Simulation summary

formula & space group & system & functional & remark & result \\
\hline
the gas-phase reaction Ru(hfac)3 → Ru(hfac)2 + hfac & - & hfac: hexafluoroacetylacetonato & ωB97M-V//PBE0-D3(BJ) & not checked against measurements & BDE at 298 K 330.4 kJ mol⁻¹; Δ$_r$G (298 K, 1 bar) 260 kJ mol⁻¹; Δ$_r$G (500 K, 1 bar) 211 kJ mol⁻¹; Δ$_r$G (700 K, 1 bar) 162 kJ mol⁻¹ \\
dihafnium silicide & I4/mcm, tetragonal & silicon vacancy ($\mathrm{V_{Si}}$) & PBEsol + defect scattering theory & not checked against measurements & direction-averaged residual resistivity per atomic percent in the dilute limit 19.1 μΩ cm per at.% \\
amorphous InGaZnO4 of low density (5.53 g/cm³) & - & O atom (bonded to 4 In; 3.12 Å from the defect) at interstitial H (charge -1; as H on metal; nearest metals Zn at 1.7 Å, In at 1.9 Å, Zn at 3.0 Å, Ga at 3.3 Å and Ga at 3.5 Å) & DFT-r2SCAN & not checked against measurements; a learned potential made the glass; usually not the lowest form at this charge; without the cell's charged background, about 0.2 eV higher per unit of positive charge; with the core hole its sign may differ & initial-state contribution to the O 1s binding energy shift from the average over O atoms in the defect-free film 0.21 eV; change in the atom's initial-state O 1s binding energy on introducing the defect -0.03 eV \\
gas-phase reaction Si3H8 → SiH3SiSiH3 + H2 & - & - & r2SCAN-D4//PBE0-D3(BJ) & not checked against measurements & Δ$_r$H(298 K) 237.7 kJ mol⁻¹ \\
wurtzite AlN & P63mc & O on N's site next to a vacancy of Al, charge -1, spin 1/2, about C1 symmetry & DFT-HSE06 & - & N↑ − N↓ summed over all Al atoms 0.01 electrons; N↑ − N↓ summed over all N atoms 0.99 electrons; N↑ − N↓ summed over all O atoms 0.00 electrons \\
gaseous S(OH) & - & - & ωB97M-V//PBE0-D3(BJ) & - & electronic ground-state spin multiplicity 2 \\
gas-phase reaction SnMe(NMe2)3 → SnHMe(NMe2)2 + MeN=CH2 & - & - & CCSD(T)//PBE0-D3(BJ) & not checked against measurements & ΔH$_{rxn}$ at 298 K 99.9 kJ mol⁻¹ \\
isolated Al⁰–Ag⁰ atom pair & - & head-on impact, CM-frame energies, lowest electronic state obtained & scalar-relativistic CCSD(T) & not checked against measurements & turning-point distance for a collision energy of 1 eV 1.806 Å; turning-point distance for a collision energy of 3 eV 1.695 Å; turning-point distance for a collision energy of 10 eV 1.492 Å; turning-point distance for a collision energy of 30 eV 1.260 Å; turning-point distance for a collision energy of 100 eV 1.003 Å; turning-point distance for a collision energy of 300 eV 0.765 Å \\